PET-MAD-S 1.6 (machine-learned potential) gives a Pb atom occupying a Sn lattice site (PbSn) in SnGe₂Si₅ (space group Amm2) (site fraction 1/4) an energy of substitution of 0.7 eV.
DFT (PBEsol) gives the rubidium cadmium fluoride Rb₂CdF₄ (space group I4/mmm) a computed minimum direct energy gap of 4.808 eV.
r2SCAN meta-GGA gives the (010) facet of magnesium cadmium sulfide MgCdS₂ (space group Cm) (thickness t = 8.1 Å) a surface energy per unit area of 0.6 J m⁻².
r2SCAN meta-GGA predicts that ScIrBi intermetallic (space group F4̄3m) has a unit cell dimension a of 6.449 angstrom, a theoretical density of 11.05 g/cc, a mean nearest-neighbour distance of 2.792 angstrom and a min. internuclear distance of 2.792 angstrom.
r2SCAN meta-GGA gives the (311) surface of Ni3Si (space group Pm-3m) (4.2 Å film) a density of states within about 0.2 eV of the Fermi energy of 0.901 states/eV per atom.
HISS+SOC gives CdZn₂STe₂ (100) (space group Imm2) (thickness t = 12.6 Å) a conduction band minimum below the vacuum level of 3.5 eV.
r2SCAN meta-GGA predicts that a B atom occupying a N lattice site (B_{N}) (next to 3 Ta and 3 V) in tantalum niobium vanadium nitride Ta₂NbVN₄ (space group P6̄m2) (site fraction 1/16) has an energy of substitution of 3.1 eV.
r2SCAN meta-GGA gives a Pd atom occupying a Cu lattice site (PdCu) (next to 4 Al and 8 Cu) in Cu₅Al₄ intermetallic (space group I4/mmm) (site fraction 1/15) a density of states within about 0.4 eV of the Fermi energy of 0.237 states/eV per atom.
r2SCAN+SOC gives LaTa6Sn6 (space group P6/mmm) a density of states within about 0.4 eV of the Fermi energy of 0.336 states/eV per atom.
HISS gives a neutral Rh vacancy (VRh) in rhodium silicide RhSi₂ (space group Cmce) (supercell size: 48 atoms) a density of states within about 0.4 eV of the Fermi energy of 0.227 states/eV per atom.
MVS predicts that Mg₃TiRh₄ intermetallic (space group P4/mmm) has a density of states within about 0.4 eV of the Fermi energy of 0.380 states/eV per atom.
WC predicts that a neutral Hf vacancy (VHf) in barium hafnium arsenide BaHfAs₂ (space group P6₃/mmc) (supercell size: 32 atoms) has a density of states within about 0.4 eV of the Fermi energy of 0.353 states/eV per atom.
BEEF-vdW predicts that a neutral Mn antisite on the Ta site (MnTa) in magnesium tantalum manganese nitride Mg₄Ta₃MnN₈ (space group R3̄m) (supercell size: 32 atoms) has a density of states within about 0.4 eV of the Fermi energy of 0.327 states/eV per atom, a spin polarisation in the vicinity of the Fermi level of 25.07 %, a total magnetization of the cell of 11.08 μ_B and a maximum local spin moment of 3.697 μ_B.
r2SCAN meta-GGA predicts that a neutral Cu vacancy (VCu) (10-fold site) in Ca₂LaCu₄Ga₂ intermetallic (space group C2/m) (27-atom cell, μ_i = μ_i(pure element)) has a formation energy of 0.5 eV.
HSE06 hybrid DFT predicts that Ag₂GeSTe₂ (010) (space group Cmc2₁) (thickness t = 3.6 Å) has a computed band gap of 2.3 eV.
DFT (PBEsol) predicts that a (010) surface slab of silver oxide Ag₃O₄ (~9 Å thick) has a workfunction of 6.1 eV.
HSE06 hybrid DFT predicts that O substituting for F in LiScTl2F6 (space group Fm-3m) (1 in 18) has a computed largest energy gap near the Fermi level of 2.785 eV, a computed highest occupied to lowest unoccupied eigenvalue gap of 1.931 eV, a total magnetization of the cell of 1 μ_B and a maximum local spin moment of 0.800 μ_B.
DFT (PBEsol) predicts that the neutral N interstitial (Nᵢ) in La₈SiSb₅ (space group I4̄) (28-atom cell, μ_i = μ_i(pure element)) has a formation energy of -1.8 eV.
DFT (PBEsol) predicts that a neutral Cu antisite on the Ni site (CuNi) in yttrium nickel copper silicide YNiCuSi₂ (space group I4̄m2) (25-atom cell, μ_i = μ_i(pure element)) has a formation energy of 0.6 eV.
r2SCAN meta-GGA gives the (101) surface of Y2SiS (space group I41/amd) (10.1 Å film) a mean nearest-neighbour distance of 2.750 angstrom, a distance between the top and bottom atomic planes of the slab of 9.135 angstrom and a min. internuclear distance of 2.626 angstrom.
HSE12s predicts that RbAmO₂F₂ (112̄0) (space group R3̄m) (thickness t = 4.2 Å) has a magnetization M of 0.7 μB per atom.
HSE06 hybrid DFT gives a P atom occupying an O lattice site (PO) in delafossite CuAlO₂ (space group R3̄m) (site fraction 1/14) a computed largest energy gap near the Fermi level of 1.571 eV, a computed highest occupied to lowest unoccupied eigenvalue gap of 0.662 eV, a total magnetization of the cell of 1 μ_B and a maximum local spin moment of 0.297 μ_B.
DFT (PBEsol) predicts that a neutral Fe vacancy (VFe) in FeRh₂Pt intermetallic (space group P4/mmm) (supercell size: 32 atoms) has a density of states within about 0.4 eV of the Fermi energy of 1.042 states/eV per atom, a spin polarisation in the vicinity of the Fermi level of 10.70 %, a total magnetization of the cell of 26.61 μ_B and a maximum local spin moment of 3.144 μ_B.
DFT (PBEsol) predicts that the (100) facet of strontium iridium cobalt silicide SrIrCoSi₂ (space group I4̄m2) (thickness t = 8.0 Å) has a surface energy per unit area of 1.7 J m⁻².
DFT (PBEsol) predicts that the (110) facet of titanium molybdenum antimonide Ti₂MoSb (space group P4/mmm) (thickness t = 12.0 Å) has a surface energy per unit area of 1.4 J m⁻².
DFT (PBEsol) gives the (100) surface of Zn5S4Te (space group I-4) (8.7 Å film) a computed minimum direct energy gap of 1.943 eV.
HSE06 hybrid DFT gives the (001) facet of vanadium tin sulfide VSnS₄ (space group P2₁/c) (thickness t = 12.4 Å) a computed band gap of 0.0 eV.
DFT (PBEsol) predicts that an Au atom occupying a Rh lattice site (AuRh) (site 1 of 3) in La₂Rh₄Ge₃Si (space group P4̄m2) (site fraction 1/16) has a density of states within about 0.4 eV of the Fermi energy of 0.632 states/eV per atom.
TM predicts that RuIr₃ intermetallic (space group R3̄m) has a density of states within about 0.2 eV of the Fermi energy of 0.921 states/eV per atom and an average electron speed at the Fermi level of 6.429 10⁵ m/s.
rev-vdW-DF2 predicts that a two-dimensional (2D) nanosheet of zirconium selenide ZrSe₃ (space group P2₁/m) (1L) has a computed minimum direct energy gap of 0.568 eV.
HSE06 hybrid DFT predicts that a vanadium atom occupying a Sn lattice site in a sheet of hafnium tin selenide Hf₂SnSe₆ (site fraction 1/4) has a conduction band minimum below the vacuum level of 5.4 eV.
HSE06 hybrid DFT gives the (100) facet of Ca₂Ni₂Zn intermetallic (space group Immm) (thickness t = 4.1 Å) a computed band gap of 0.0 eV.